Computed values

Formula  Method  Result
crystalline YZn (B2) at Zn-richness level 1  VASP (PBEsol)  percentage of exposed {100} facets 13.2 %; ⟨Φ⟩ 3.50 eV; surface stress (mean) 0.717 N/m
Pd3Hf (L12) at Hf richness 0.79  PBE surface energies in the Wulff construction  percentage of exposed {100} facets 12.2 %; percentage of dominant facets 78.6 %
Ir3V (L12) at V richness 0.89  PBE surface energies in the Wulff construction  percentage of exposed {100} facets 13.8 %; percentage of dominant facets 55.5 %
crystalline ZrOs (B2) at Os-richness level 0.7  Ours   (PBE, five facets)  percentage of exposed {100} facets 21.1 %; ⟨Φ⟩ 3.22 eV; surface stress (mean) 2.47 N/m
TiN (B1) at N richness 0.32  Ours   (PBE, five facets)  percentage of exposed {100} facets 100 %; ⟨Φ⟩ 2.87 eV; workfunction spread 0 meV; surface stress (mean) 4.32 N/m
L1_2 Al3Sc at Sc richness 0.56  Ours   (PBE, five facets)  percentage of exposed {100} facets 28.3 %; percentage of dominant facets 51.4 %; ⟨Φ⟩ 4.05 eV; surface stress (mean) 1.28 N/m
crystalline ZrN (B1) at N-richness level 0.8  VASP (PBEsol)  percentage of exposed {100} facets 64.9 %; ⟨Φ⟩ 4.16 eV; surface stress (mean) 0.496 N/m
PtAl2 (C1) at Al richness 0.75  PBE surface energies in the Wulff construction  percentage of exposed {100} facets 3.01 %; percentage of dominant facets 60.5 %
crystalline NiSi2 (C1) at Si-richness level 0.7  Ours   (PBE, five facets)  percentage of exposed {100} facets 0.195 %; percentage of dominant facets 57.9 %; workfunction spread 177 meV; surface stress (mean) 2.00 N/m
L1_2 Pd3Y at Y richness 0.345  Ours   (PBE, five facets)  percentage of exposed {100} facets 20.0 %; workfunction spread 329 meV; surface stress (mean) 0.901 N/m
PtSn2 (C1) at Sn richness 1  Quantum ESPRESSO (PBE, unrelaxed)  percentage of exposed {100} facets 62.7 %; ⟨Φ⟩ 4.26 eV
crystalline NbC (B1) at C-richness level 0.4  VASP (PBEsol)  percentage of exposed {100} facets 96.6 %; ⟨Φ⟩ 3.81 eV; workfunction spread 131 meV; surface stress (mean) 4.50 N/m
crystalline TiRu (B2) at Ru-richness level 0.8  Ours   (PBE, five facets)  percentage of exposed {100} facets 8.49 %; percentage of dominant facets 48.9 %; ⟨Φ⟩ 4.08 eV
ScIr (B2) at Ir richness 0.2  Ours   (PBE, five facets)  percentage of exposed {100} facets 30.6 %; ⟨Φ⟩ 3.19 eV; surface stress (mean) 1.59 N/m
Mg3Sc (L12) at Sc richness 0.2  VASP (PBEsol)  percentage of exposed {100} facets 34.8 %; ⟨Φ⟩ 3.62 eV; workfunction spread 319 meV; surface stress (mean) 0.169 N/m
crystalline AuIn2 (C1) at In-richness level 0.3  PBE surface energies in the Wulff construction  percentage of exposed {100} facets 0.000 %
crystalline AuAl2 (C1) at Al-richness level 0.9  PBE surface energies in the Wulff construction  percentage of exposed {100} facets 1.16 %
crystalline RhMg (B2) at Mg-richness level 0  PBE surface energies in the Wulff construction  percentage of exposed {100} facets 97.6 %